DFT-r2SCAN run on Nb2CaBaO6 in P4/mmm finished: ΔHf = -3.09 eV atom⁻¹
DFT-HSE06 run on Zr4CN in Cmmm (remark: doubtful: it includes the strain energy of another functional's geometry) finished: ΔHf = -1.05 eV atom⁻¹
DFT (LDA) run on Al2Cu2PtCoZr2 in P-4m2 (remark: doubtful: it includes the strain energy of another functional's geometry) finished: ΔHf = -0.59 eV atom⁻¹
PET-OMat-S (machine-learned potential) run on Lu6PdIn2 in P-62m finished: ΔHf = -0.44 eV atom⁻¹
SevenNet-l3i5 (machine-learned potential) run on Ag2Rh3 in R-3m finished: ΔHf = 0.08 eV atom⁻¹
r2SCAN-L run on Ni4RhTa in F-43m (remark: doubtful: it includes the strain energy of another functional's geometry) finished: ΔHf = -0.28 eV atom⁻¹
DFT-r2SCAN run on TaHfF6 in Fm-3m (remark: doubtful: a missing or small moment may come from starting with too little spin, or none) finished: ΔHf = -3.05 eV atom⁻¹
SevenNet-0 (machine-learned potential) run on Pb6CdSnSe8 in P2/m finished: ΔHf = -0.54 eV atom⁻¹
PET-OMat-S (machine-learned potential) run on GaCdCo2Ir2Ti2 in P-4m2 finished: ΔHf = -0.45 eV atom⁻¹
DFT-PBEsol run on Zr6SiAs2 in P-62m finished: ΔHf = -0.95 eV atom⁻¹
DFT-PBEsol run on CoHf4 in Ibam finished: ΔHf = -0.12 eV atom⁻¹
DFT-PBEsol run on AuSr2P in R3m finished: ΔHf = -0.81 eV atom⁻¹
DFT-HSE06 run on BiNiPt6 in P4/mmm (remark: doubtful) finished: ΔHf = -0.20 eV atom⁻¹
DFT (LDA) run on ScYGe in I4/mmm (remark: doubtful: it includes the strain energy of another functional's geometry) finished: ΔHf = -0.81 eV atom⁻¹
DFT-PBEsol run on GaPt2La in P6_3/mmc finished: ΔHf = -0.97 eV atom⁻¹
DFT-HSE06 run on ZrHfCa2Sb4 in P2/m (remark: doubtful: it includes the strain energy of another functional's geometry) finished: ΔHf = -0.90 eV atom⁻¹